Simulation summary

[DFT (LDA)] HfS3 [P21/m], sheet, 2 layers: ionization potential = 5.89 eV
[DFT (LDA)] Sn2Ge2Te5Se3, sheet (remark: doubtful): work function = 5.40 eV